Crystal & Case & Functional & Remark & O 1s binding energy shift in the initial-state approximation, relative to the O mean in the pristine film [eV] & Defect-induced initial-state shift in the O 1s binding energy of the same atom [eV] \\
\hline
amorphous InGaZnO4 quenched at 270 K/ps & O atom (bonded to 2 In and 1 Ga; to 3 In and 1 Ga without the defect; 2.29 Å from the defect) at an O vacancy (charge 0; the missing O was bonded to 1 In and 2 Ga; nearest metals Ga at 1.7 Å, In at 2.0 Å, Ga at 2.1 Å, Ga at 3.0 Å and Zn at 3.3 Å) & DFT (r2SCAN) & not checked against measurements; a learned potential made the glass; with the core hole its sign may differ & -0.39 & 0.28 \\